DFT results

Q: What does PBEsol give for substitutional P on the C site (next to 1 Si and 3 Ta) in C2 Si1 Ta1 in P3m1 (1 of 16 replaced)?
A: The a-axis lattice constant is 3.221 Å, the unit-cell edge length c is 11.13 Å, the average nearest-neighbor distance at the 4-coordinate dopant site is 2.320 Å and the relative change in volume per atom is 2.760 %.

Task: estimate the PBEsol result for Ge2 Si2 Ta1 Ti1 in F222.
Answer: a-axis lattice constant 4.884 Å, cell length b 8.427 Å, unit-cell edge length c 8.661 Å, crystallographic density Dx 8.017 g/cc, mean nearest-neighbor separation 2.569 Å and shortest interatomic distance 2.554 Å

Q: What does PBEsol give for Hf1 Mo1 N2 in P-6m2?
A: The a-axis lattice constant is 2.975 Å, the unit-cell edge length c is 5.498 Å, the crystallographic density Dx is 11.92 g/cc, the mean nearest-neighbor separation is 2.180 Å and the shortest interatomic distance is 2.159 Å.

Task: estimate the PBEsol result for P substituting for N in VMoN2 in P-3m1 (1 in 18).
Answer: a-axis lattice constant 2.806 Å, unit-cell edge length c 5.493 Å, average nearest-neighbor distance at the 6-coordinate dopant site 2.252 Å and relative change in volume per atom 2.871 %